First-principles data

Q: What does scalar-relativistic Hartree-Fock give for an isolated pair of neutral P and Rh atoms (lowest electronic state found, head-on collision, by centre-of-mass energy) (remark: not checked against measurements)?
A: The distance of closest approach (at 1 eV) is 1.881 Å, the distance of closest approach (at 3 eV) is 1.722 Å, the distance of closest approach (at 10 eV) is 1.482 Å, the distance of closest approach (at 30 eV) is 1.253 Å, the distance of closest approach (at 100 eV) is 1.005 Å and the distance of closest approach (at 300 eV) is 0.780 Å.

Q: What does scalar-relativistic Hartree-Fock give for an isolated system of one neutral zinc atom and one neutral silver atom (lowest state found, impact parameter b = 0, vs. E_cm) (remark: not checked against measurements)?
A: The distance of closest approach (at 1 eV) is 2.147 Å, the distance of closest approach (at 3 eV) is 1.907 Å, the distance of closest approach (at 10 eV) is 1.629 Å, the distance of closest approach (at 30 eV) is 1.377 Å, the distance of closest approach (at 100 eV) is 1.108 Å and the distance of closest approach (at 300 eV) is 0.856 Å.

Task: estimate the scalar-relativistic LDA result for an isolated system of one neutral carbon atom and one neutral phosphorus atom (lowest state found, impact parameter b = 0, vs. E_cm) (remark: not checked against measurements).
Answer: distance of closest approach (at 1 eV) 1.175 Å, distance of closest approach (at 3 eV) 1.143 Å, distance of closest approach (at 10 eV) 1.060 Å, distance of closest approach (at 30 eV) 0.922 Å, distance of closest approach (at 100 eV) 0.685 Å and distance of closest approach (at 300 eV) 0.4717 Å

Task: estimate the scalar-relativistic LDA result for an isolated pair of neutral Co and Hg atoms (lowest electronic state found, head-on collision, by centre-of-mass energy) (remark: not checked against measurements).
Answer: distance of closest approach (at 1 eV) 1.976 Å, distance of closest approach (at 3 eV) 1.847 Å, distance of closest approach (at 10 eV) 1.628 Å, distance of closest approach (at 30 eV) 1.392 Å, distance of closest approach (at 100 eV) 1.120 Å and distance of closest approach (at 300 eV) 0.880 Å

Task: estimate the scalar-relativistic r²SCAN result for an isolated system of one neutral beryllium atom and one neutral lutetium atom (lowest state found, impact parameter b = 0, vs. E_cm) (remark: not checked against measurements).
Answer: distance of closest approach (at 1000 eV) 0.3813 Å and distance of closest approach (at 3000 eV) 0.2442 Å

Task: estimate the scalar-relativistic Hartree-Fock result for an isolated system of one neutral boron atom and one neutral osmium atom (lowest state found, impact parameter b = 0, vs. E_cm) (remark: not checked against measurements).
Answer: distance of closest approach (at 1000 eV) 0.419 Å and distance of closest approach (at 3000 eV) 0.2738 Å

Q: What does scalar-relativistic ωB97M-V give for an isolated system of one neutral lanthanum atom and one neutral thallium atom (lowest state found, impact parameter b = 0, vs. E_cm) (remark: not checked against measurements)?
A: The distance of closest approach (at 300 eV) is 1.048 Å, the distance of closest approach (at 1000 eV) is 0.788 Å and the distance of closest approach (at 3000 eV) is 0.580 Å.

Task: estimate the scalar-relativistic LDA result for an isolated system of one neutral zinc atom and one neutral mercury atom (lowest state found, impact parameter b = 0, vs. E_cm) (remark: not checked against measurements).
Answer: distance of closest approach (at 1000 eV) 0.670 Å and distance of closest approach (at 3000 eV) 0.4946 Å

Q: What does scalar-relativistic LDA give for an isolated pair of neutral La and Pt atoms (lowest electronic state found, head-on collision, by centre-of-mass energy) (remark: not checked against measurements; lacks spin-orbit coupling, which matters here)?
A: The distance of closest approach (at 1 eV) is 1.740 Å, the distance of closest approach (at 3 eV) is 1.704 Å, the distance of closest approach (at 10 eV) is 1.612 Å, the distance of closest approach (at 30 eV) is 1.459 Å and the distance of closest approach (at 100 eV) is 1.236 Å.

Q: What does scalar-relativistic MP2 give for an isolated system of one neutral hydrogen atom and one neutral lanthanum atom (lowest state found, impact parameter b = 0, vs. E_cm) (remark: not checked against measurements)?
A: The distance of closest approach (at 1000 eV) is 0.2166 Å.

Task: estimate the scalar-relativistic CCSD(T) result for an isolated system of one neutral germanium atom and one neutral bromine atom (lowest state found, impact parameter b = 0, vs. E_cm) (remark: not checked against measurements).
Answer: distance of closest approach (at 1000 eV) 0.603 Å

Task: estimate the scalar-relativistic r²SCAN result for an isolated pair of neutral Cl and Kr atoms (lowest electronic state found, head-on collision, by centre-of-mass energy) (remark: not checked against measurements).
Answer: distance of closest approach (at 1000 eV) 0.530 Å and distance of closest approach (at 3000 eV) 0.3545 Å